First-principles data

According to ωB97X-D3(BJ), gaseous ZrH(vinyl)3 (name: hydridotrivinylzirconium) has a Hirshfeld charge on Zr of 0.53 e, a Hirshfeld charge of the monatomic H ligand on the Zr center of -0.20 e and a Hirshfeld charge on each vinyl ligand of -0.11 e.